r2SCAN meta-GGA predicts that the (101) facet of Ag2F8GeSr [P2/m, no. 10] (F termination above F) has a tensile surface stress averaged over directions of 0.3 N/m.
r2SCAN meta-GGA gives the (111) facet of HfRh3 [Pm-3m, no. 221] (HfRh3 termination above HfRh3) a tensile surface stress averaged over directions of 1.7 N/m.
r2SCAN meta-GGA predicts that the (110) facet of OTiZr3 [Pm-3m, no. 221] (a half layer of Zr termination above ZrTiO) has a tensile surface stress averaged over directions of 1.9 N/m.
r2SCAN+U predicts that the (010) surface of CaFeGe2O6 [C2/c] (ending in 2 O over Ca) has a tensile surface stress averaged over directions of 1.3 N/m.
r2SCAN meta-GGA gives the (010) facet of Cs2LiO4V [Cmc2_1, no. 36] (Cs termination above Cs and O) a tensile surface stress averaged over directions of 0.2 N/m.
r2SCAN meta-GGA predicts that the (211) surface of BaMg4Sn2 [P42/mnm] (ending in Mg over MgSn) has a tensile surface stress averaged over directions of 0.5 N/m.
r2SCAN meta-GGA predicts that the (010) facet of Sc4SiTe3 [P2/c, no. 13] (2 Te termination above 2 Sc) has a tensile surface stress averaged over directions of 1.1 N/m.
r2SCAN meta-GGA gives the (001) surface of YNiAl3 [Pnma] (ending in Y over Al) a tensile surface stress averaged over directions of 0.7 N/m.